formula; symmetry; system; theory; remark; result
beta-gallium(III) oxide; C2/m; Co substituting for Ga (Co_Ga), lowest-energy structure taken separately for each charge; HSE06; "the supercell may bias an open shell's anisotropy; not checked against measurements"; "slope of defect formation energy vs. (001) biaxial tensile strain, charge state +1, Fermi level at VBM 87 meV/%; strain sensitivity of the charged-state formation energy at the VBM, q = +1, uniaxial tensile stress along [100], signed per unit tensile strain 33 meV/%"
rutile SnO2; P42/mnm; Si on Sn's site, in its lowest form at each charge; HSEsol; "the supercell may bias an open shell's anisotropy; not checked against measurements"; "slope of defect formation energy vs. (001) biaxial tensile strain, charge state +1, Fermi level at VBM 145 meV/%; strain sensitivity of the charged-state formation energy at the VBM, q = +1, uniaxial tensile stress along [100], signed per unit tensile strain 29 meV/%"
monoclinic hafnia; -; H–Ti defect pair (H_i–Ti_Hf), lowest-energy structure taken separately for each charge; DD-r2SCAN; "the pair may not be bound; the supercell may bias an open shell's anisotropy; not checked against measurements"; "slope of defect formation energy vs. (001) biaxial tensile strain, charge state -2, Fermi level at VBM -75 meV/%; strain sensitivity of the charged-state formation energy at the VBM, q = -2, uniaxial tensile stress along [100], signed per unit tensile strain -122 meV/%"
β-silicon nitride; P6_3/m; vanadium substituting for Si, lowest-energy structure taken separately for each charge; DD-r2SCAN; "the supercell may bias an open shell's anisotropy; not checked against measurements"; "slope of defect formation energy vs. (001) biaxial tensile strain, charge state -1, Fermi level at VBM -179 meV/%; minimum ∂E_form/∂ε over orientations, uniaxial tension along [100] with lateral relaxation, charge state -1, Fermi level at E_v -100 meV/%; maximum strain derivative of the defect formation energy over orientations, uniaxial tension along [100], charge state -1, Fermi level at the VBM -19 meV/%"
IGZO (InGaZnO4); P2/m; Li–Hf defect pair (Li_Zn–Hf_In), no cation disorder, lowest-energy defect geometry at each charge; HSE06; "the pair may not be bound; the supercell may bias an open shell's anisotropy; not checked against measurements"; "slope of defect formation energy vs. (001) biaxial tensile strain, charge state +2, Fermi level at VBM 107 meV/%; strain sensitivity of the charged-state formation energy at the VBM, q = +2, uniaxial tensile stress along [100], signed per unit tensile strain 0 meV/%"
alpha-Al2O3; R-3c; C on O's site next to interstitial H, in its lowest form at each charge; DD-r2SCAN; "the supercell may bias an open shell's anisotropy; not checked against measurements"; "biaxial strain coefficient of the formation energy, (001) plane, tensile strain positive, charge state q = 0 -123 meV/%; lowest slope of formation energy vs. tensile strain among defect orientations, uniaxial stress along [100], charge 0 -67 meV/%; highest slope of formation energy vs. tensile strain among defect orientations, uniaxial stress along [100], charge 0 -21 meV/%"